compound & space group & case & functional & remark & result & measured \\
\hline
ordered Hf$_{0.5}$Zr$_{0.375}$Ti$_{0.125}$ & Pmn2$_{1}$ & W incorporated on the Zr sublattice (site 1 of 2), sublattice concentration 1/12 & GGA-PBEsol & - & D(E) averaged from about 0.4 eV below to about 0.4 eV above E$_{F}$ 1.110 states/eV per atom & - \\
AsRh$_{5}$Ti & P4/mmm & neutral Rh on the Ti site, calculated in a cell of 28 atoms & HSE06 hybrid DFT & - & D(E) averaged from about 0.4 eV below to about 0.4 eV above E$_{F}$ 0.598 states/eV per atom & - \\
HfNbSn2S8 & Pm & - & r2SCAN+SOC & - & D(E) averaged from about 0.4 eV below to about 0.4 eV above E$_{F}$ 0.265 states/eV per atom & - \\
Mn$_{2}$Ni$_{4}$Zn$_{3}$ & C2/m & (001) facet, 14.7 Å slab & AM05 & - & magnetic moment 0.8 μ_B/atom & - \\
ordered Sn$_{0.5}$Ge$_{0.5}$Te & Pm & Al incorporated on the Ge sublattice (site 2 of 2), sublattice concentration 1/8 & r2SCAN meta-GGA & - & substitutional energy -0.2 eV & - \\
AgGaSTe & I2$_{1}$2$_{1}$2$_{1}$ & - & r2SCAN meta-GGA & - & unit-cell edge length a 5.867 angstrom; b lattice parameter 6.290 angstrom; cell length c 11.15 angstrom & - \\
HfN & - & (11-20) film, about 8 Å thick, with Mo for the outermost Hf & GGA-PBEsol & - & D(E) averaged from about 0.2 eV below to about 0.2 eV above E$_{F}$ 0.506 states/eV per atom & - \\
Ge$_{6}$Se$_{8}$Sn & - & 2D slab & DFT-LDA & - & EA 5.0 eV & - \\
WCr8 & I4/mmm & (110) surface, 12.1 Å film & TASK & - & D(E) averaged from about 0.2 eV below to about 0.2 eV above E$_{F}$ 0.783 states/eV per atom & - \\
Pb2HfTiO6 & Cm & neutral Pb interstitial, 30-atom cell, from the pure elements & HSE06 hybrid DFT & doubtful: it includes the strain energy of another functional's geometry & defect formation energy 7.2 eV & - \\
Bi$_{2}$GaSbTe$_{6}$ & Pm & 2D slab, 1 monolayer & r2SCAN+rVV10+SOC & doubtful: it includes the strain energy of another functional's geometry & enthalpy of formation -0.1 eV per atom & - \\
CNb$_{2}$Sn & Cmcm & - & r2SCAN meta-GGA & - & unit-cell edge length a 3.265 angstrom; b lattice parameter 5.651 angstrom; cell length c 13.79 angstrom; ρ 8.262 g/cm3; mean distance to the closest neighbouring atom 2.396 angstrom; mean separation ⟨d⟩ between tin and its 12 closest neighbors 3.122 angstrom & CNb2Sn (P63/mmc): density = 8.4 g/cm³ (theoretical density from lattice parameters) \\
ZrTiPd14 & P4/mmm & neutral Pd vacancy (site 5 of 5), 32-atom cell & r2SCAN+SOC & - & D(E) averaged from about 0.4 eV below to about 0.4 eV above E$_{F}$ 0.850 states/eV per atom & - \\
F$_{8}$SiSr$_{2}$ & C2/m & (001) facet, 8.7 Å slab & GGA-PBEsol & - & valence band maximum below the vacuum level 6.4 eV & - \\
CdCs$_{3}$H$_{5}$ & I4/mcm & - & HSE06 hybrid DFT & - & theoretical largest gap near E$_{F}$ 3.646 eV; theoretical ε(lowest unoccupied) − ε(highest occupied) 3.646 eV & - \\
Au$_{3}$Ga$_{4}$IrLa$_{2}$ & C222 & Pt incorporated on the Au sublattice (5-fold site), sublattice concentration 1/9 & GGA-PBEsol & - & D(E) averaged from about 0.4 eV below to about 0.4 eV above E$_{F}$ 0.573 states/eV per atom & - \\
NO$_{5}$Sc$_{5}$ & C2/m & (100) facet, 4.7 Å slab & r2SCAN meta-GGA & - & E$_{surf}$ 2.7 J/m2 & - \\
Ni$_{2}$Si & Pmmn & (010) facet, 3.8 Å slab & HSE06 hybrid DFT & doubtful: it includes the strain energy of another functional's geometry & E$_{surf}$ 2.2 J/m2 & - \\
La$_{6}$P$_{2}$Se$_{3}$Sn & P$\bar{1}$ & neutral Se self-interstitial, 36-site supercell, all Δμ = 0 relative to the elemental phases & rMS-RPBEl & doubtful: it includes the strain energy of another functional's geometry & defect formation energy 0.2 eV & - \\
InGa5P3As3 & P3m1 & neutral Ga vacancy (site 5 of 5), 36-atom cell & SCAN+rVV10 & doubtful & theoretical largest gap near E$_{F}$ 0.300 eV & - \\
Bi$_{2}$S$_{3}$Sb$_{2}$Se$_{3}$ & - & 2D slab & GGA-PBEsol & doubtful: it relaxed to a cell whose proportions differ from the given one's by over 8% & valence band maximum below the vacuum level 5.5 eV & - \\
monoclinic HfO2 & P21/c & Mg substituting for Hf, 12.5% Mg & r2SCAN meta-GGA & - & total magnetization of the cell 2 μB; maximum local spin moment 0.617 μB & - \\
Cd$_{2}$S$_{7}$Zn$_{5}$ & R3m & P incorporated on the S sublattice (site 5 of 7), sublattice concentration 1/21 & r2SCAN meta-GGA & - & substitutional energy 2.7 eV & - \\
In2Ga3P2Sb3 & Cm & Cd substituting for In (next to 2 P and 2 Sb), 1 in 6 & r2SCAN+D3(BJ) & doubtful: it includes the strain energy of another functional's geometry & substitutional energy 0.4 eV & - \\
AuI$_{2}$Rb$_{3}$ & I4/mmm & (100) facet, 5.1 Å slab & r2SCAN+D4 & - & EA 1.4 eV & - \\
Al$_{3}$Se$_{4}$Te$_{2}$Tl$_{3}$ & Cm & - & rVV10 & - & V/N 31 Å3/atom & - \\
Li4SrBi2 & R-3m & (11-20) surface, 9.5 Å film & r2SCAN+rVV10 & - & valence band maximum below the vacuum level 3.9 eV & - \\
Li2RaGeTe4 & I-42m & - & MS0 & doubtful: it includes the strain energy of another functional's geometry & enthalpy of formation -0.9 eV per atom & - \\
TaV$_{5}$W$_{6}$ & - & (001)-oriented film, ~13 Å slab cut parallel to the {110} planes of the cubic parent structure & HISS & - & workfunction 5.1 eV & - \\
F$_{6}$ReZn & R$\bar{3}$ & - & SevenNet-l3i5 (machine-learned potential) & - & enthalpy of formation -2.2 eV per atom & - \\
CaSn$_{2}$ & R$\bar{3}$m & (11$\bar{2}$0) facet, 4.4 Å slab & r2SCAN meta-GGA & - & E$_{surf}$ 0.7 J/m2 & - \\
CrRu2 & Pnma & (100) surface, 7.7 Å film & r2SCAN+rVV10 & - & workfunction 4.5 eV & - \\